DFT results

| Formula | System | Functional | Remark | Minimum pseudocubic lattice parameter [Å] | Intermediate edge length of the pseudocubic cell [Å] | Length of the longest pseudocubic cell edge [Å] |
|---|---|---|---|---|---|---|
| monoclinic (P21/c) HfO2 with N on 1.56% of the anion sites and F on 1.56% of the anion sites | supercell of Hf₃₂O₆₂NF, σ_ij = 0 for all components | PBEsol | not checked against measurements | 5.106 | 5.174 | 5.278 |
| P42/nmc tetragonal HfO₂ containing 12.5% gadolinium and 12.5% niobium on the metal sites | relaxed lattice parameters and positions (zero stress), one Hf₂₄Gd₄Nb₄O₆₄ SQS, no configurational averaging | r²SCAN | not checked against measurements | 5.108 | 5.122 | 5.211 |
| tetragonal (P42/nmc) HfO2 with Sc on 6.25% of the cation sites and compensating vacancies on 1.56% of the O sites | stress-free, one quasi-random Hf30Sc2O63 cell | r²SCAN+rVV10 | not checked against measurements | 5.047 | 5.047 | 5.151 |
| tetragonal (P42/nmc) HfO2 with Al on 6.25% of the cation sites, Ce on 3.12% of the cation sites and compensating vacancies on 1.56% of the O sites | stress-free, one quasi-random Hf29Al2CeO63 cell | r²SCAN | not checked against measurements; the tetragonal cell is distorted, and is tetragonal only on average | 5.063 | 5.085 | 5.210 |